Computed values

| Compound | Case | Functional | Result | measured |
|---|---|---|---|---|
| AlB2-type tantalum diboride | lead replacing tantalum, substituted fraction x = 1/8 | r2SCAN | cell length a 3.101 Å; length of lattice vector c 3.487 Å; average nearest-neighbor distance at the 12-coordinate dopant site 2.582 Å; volumetric strain based on volume per atom 5.864 % | - |
| orthorhombic molybdenum hemicarbide (001) surface | 7.8 Å thick film | PBE | work function Φ 3.70 eV | Mo2C (phase not stated): work function 4.74 eV |